First-principles data

With DFT (PBEsol), we obtain for the La-Al compound La3Al (space group Pm-3m) (remark: the lattice has imaginary phonons at 295 K in one or more functionals) a lattice constant a of 4.886 Å. As measured, it has a = 5.093 Å (Cu3Au type).